crystal	symmetry	case	theory	remark	surface energy [J/m²]	lab value
Al₂CO (11-20)	P-6m2, hexagonal	thickness t = 5.2 Å	DFT-PBEsol	-	1.42	-
Y2Sc2Si3	P-6m2	(11-20) surface, 11.8 Å film	DFT-r2SCAN	-	1.09	-
CdBiO₂Br (010)	P2₁/m, monoclinic	thickness t = 4.2 Å	DFT-PBEsol	-	0.40	-
Mg₂CdZnO₄ (010)	Amm2, orthorhombic	thickness t = 8.0 Å	PBE+D3	doubtful: it includes the strain energy of another functional's geometry	2.89	-
Rb₂SiBrI₅ (100)	I4mm, tetragonal	thickness t = 3.9 Å	DFT-PBEsol	-	0.10	-
Co (111)	Fd-3m, cubic	thickness t = 5.6 Å	MACE-MPA-0 (machine-learned potential)	-	2.45	Co (Fm-3m): mean surface energy 1.95 J/m² (solid at melting point)
antifluorite Mg₂Ge (111)	Fm-3m, cubic	thickness t = 14.7 Å	rSCAN	doubtful: it includes the strain energy of another functional's geometry	0.62	-
rhombohedral In₂O₃ (0001)	-	thickness t = 9.7 Å	LAK	doubtful: it includes the strain energy of another functional's geometry	1.47	-
B20 OsSi (001)	-	thickness t = 7.1 Å	DFT-r2SCAN	doubtful: it includes the strain energy of another functional's geometry	2.76	-
LiScS2	P-6m2	(11-20) surface, 4.3 Å film	CHGNet 0.3.0 (machine-learned potential)	-	0.32	-
HgZnSeTe (11-20)	P3m1, trigonal	thickness t = 10.8 Å	SCAN	doubtful: it includes the strain energy of another functional's geometry	0.20	-
rock-salt SnTe (001)	Fm-3m, cubic	thickness t = 19.2 Å	SevenNet-l3i5 (machine-learned potential)	-	0.15	-
AgCd (11-20)	P-6m2, hexagonal	thickness t = 9.0 Å	DFT-PBE	doubtful: it includes the strain energy of another functional's geometry	0.66	-
TiO₂ (010)	Pnma, orthorhombic	thickness t = 3.8 Å	SevenNet-l3i5 (machine-learned potential)	-	0.33	TiO2 (rutile, P42/mnm): mean surface energy 2.2 J/m² (calorimetry)
MnP-type PtSi (010)	-	thickness t = 3.6 Å	DFT-PBEsol	-	1.38	-
CoNiSi₄ (11-20)	R-3m, rhombohedral	thickness t = 7.5 Å	DFT-PBE	doubtful: it includes the strain energy of another functional's geometry	1.51	-